Task: estimate the DFT (PBEsol) result for a (10-10) slab of GaZn2Y (ca. 7 Å thick, in the ordered crystal's own setting).
Answer: cell parameter a 4.287 angstrom, b-axis length 9.056 angstrom, average nearest-neighbor distance 2.677 angstrom and vertical height h between the lowest and highest atoms 6.159 angstrom